{"compound": "monoclinic Sr8RhAu2", "space_group": "C2/m", "system": "Cu at the Au position (CuAu), 1/6 substitution", "method": "r2SCAN+SOC", "density of states within about 0.4 eV of the Fermi level [states/eV per atom]": 0.667}
{"compound": "In3Ga3P2Sb4", "space_group": "Cm", "system": "neutral Sb-on-Ga antisite (next to 2 P and 2 Sb), 36-atom cell", "method": "HSE06 hybrid DFT", "density of states within about 0.4 eV of the Fermi level [states/eV per atom]": 0.039}
{"compound": "monoclinic SbAsSe4", "space_group": "Cm", "method": "DFT-LDA", "hole mass (harmonic mean over directions) [m_e]": 0.224}
{"compound": "CaFeC", "space_group": "P4/nmm", "system": "(100) surface, 12.0 Å film", "method": "DFT (PBEsol)", "density of states within about 0.2 eV of the Fermi level [states/eV per atom]": 0.568}